Formula  Space group  System  Functional  Result
HgZn₅S₄Te₂  Cm, monoclinic  -  HSE  lowest optical-branch frequency at the BZ center (negative for an imaginary mode) 37.29 cm-1
RuCo₂Ga  Fm3̄m, cubic  -  HISS  lowest optical-branch frequency at the BZ center (negative for an imaginary mode) 150.8 cm-1
TiZrSb  I4mm, tetragonal  -  GGA-PBEsol  lowest optical-branch frequency at the BZ center (negative for an imaginary mode) 169.7 cm-1; ab-plane electron-phonon resistivity at 300 K 61.91 micro-ohm cm; c-axis resistivity due to electron-phonon scattering at 300 K 30.15 micro-ohm cm; electron-phonon mass enhancement parameter λ 0.442; electron mean free path λ (300 K) 3.320 nm
zinc blende gallium monoarsenide  -  under +1.5% shear between [110] and [001]  GGA-PBEsol  lowest optical-branch frequency at the BZ center (negative for an imaginary mode) 261.7 cm-1
MoP  P-6m2  +2.25% shear strain between [11-20] and [1-100]  GGA-PBEsol  lowest optical-branch frequency at the BZ center (negative for an imaginary mode) 409.8 cm-1; electron-phonon mass enhancement parameter λ 0.270; electron mean free path λ (300 K) 11.11 nm
HfZnNi  I4mm, tetragonal  -  PET-OMat-S (machine-learned potential)  lowest optical-branch frequency at the BZ center (negative for an imaginary mode) 135.5 cm-1
Sr2ZnCd3Sn2Si2  C2  on the lattice of Sr2ZnCd3Ge2Si2  PET-OMat-S (machine-learned potential)  lowest optical-branch frequency at the BZ center (negative for an imaginary mode) -53.37 cm-1
Ga₅Al₂P₃Sb₄  R3m, rhombohedral  under biaxial strain of -1.5% in the (0001) plane  PET-OMAD-S (machine-learned potential)  lowest optical-branch frequency at the BZ center (negative for an imaginary mode) 27.49 cm-1
Nb3Au2  I4/mmm  +1.2% biaxial strain in the (001) plane  HSE  lowest optical-branch frequency at the BZ center (negative for an imaginary mode) 94.90 cm-1
Mg₄HgO₅  I4/m, tetragonal  -  AM05  lowest optical-branch frequency at the BZ center (negative for an imaginary mode) 102.2 cm-1
Sr2AuP  Fm-3m  -  BLYP  lowest optical-branch frequency at the BZ center (negative for an imaginary mode) 75.53 cm-1
SrBiAsO₆  P312, trigonal  -  r²SCAN  lowest optical-branch frequency at the BZ center (negative for an imaginary mode) 110.6 cm-1
Ba₂CaMoO₆  C2/m, monoclinic  -  N12  lowest optical-branch frequency at the BZ center (negative for an imaginary mode) 35.30 cm-1
CdCN2  R-3m  -1% biaxial strain in the (0001) plane  GGA-PBEsol  lowest optical-branch frequency at the BZ center (negative for an imaginary mode) 194.2 cm-1; direction-averaged optical dielectric constant 4.636; long-wavelength refractive index n_∞ averaged over polarisation directions 2.153; birefringence n_∥ − n_⊥ relative to the optic axis 0.747
wolframite-type indium orthoniobate  -  external pressure of 8 GPa  CHGNet 0.3.0 (machine-learned potential)  lowest optical-branch frequency at the BZ center (negative for an imaginary mode) 80.95 cm-1
TaWGeSi₃  P4mm, tetragonal  -  PET-MAD-S 1.6 (machine-learned potential)  lowest optical-branch frequency at the BZ center (negative for an imaginary mode) 133.0 cm-1